Crystal & Space group & Case & Theory & Computed energy gap [eV] \\
\hline
ordered AlP$_{0.6}$As$_{0.4}$ & R3m, no. 160 & ε$_{biax}$ = +4.5% in the (0001) plane & LAK & 1.92 \\